Computed values

Sc₄GaC₂Bi in P6̄m2, No. 187 was studied in DFT (LDA), where its mean atomic volume equals 17 A^3/atom.
CoMgLi₂N₂ in R3m, No. 160 was studied in DFT-PBEsol (remark: not the ground state), where its formation enthalpy equals -0.3 eV/atom.
V₃TiS₂Se₄Te₂ in P3m1, No. 156 was studied in r2SCAN+rVV10, where its calculated E_gap equals 0.0 eV.
K₂Cs₄SbP in P6̄m2, No. 187 (+2% strain applied along the [0001] axis) was studied in hybrid DFT (HSE06), where its calculated E_gap equals 0.7 eV.
In3CuAl3Ge2 in P-62m was studied in r2SCAN+rVV10, where its mean density of states in a window of roughly ±0.2 eV centred on E_F equals 0.407 states/eV per atom.
Pb3CdBi in P21/m (on the lattice of In3CdBi) was studied in DFT (r2SCAN), where its mean density of states in a window of roughly ±0.2 eV centred on E_F equals 0.458 states/eV per atom.
TiNa₂N₂ in P3̄m1, No. 164 (constrained to the Cu₂TiN₂ lattice) was studied in hybrid DFT (HSE06) (remark: doubtful: the result may have an error that comes from the set-up or the analysis), where its G_Hill equals 70.61 GPa, its Hill-averaged Young's modulus equals 179.2 GPa, its elastic modulus C11 equals 400.5 GPa, its elastic modulus C12 equals 164.4 GPa, its elastic modulus C13 equals 93.13 GPa and its elastic modulus C33 equals 82.91 GPa.
Within DFT-PBEsol, La₂Mg in I4/mmm, No. 139 is found to have a mean density of states in a window of roughly ±0.2 eV centred on E_F of 1.204 states/eV per atom and a ⟨v_F⟩ of 3.367 10⁵ m/s.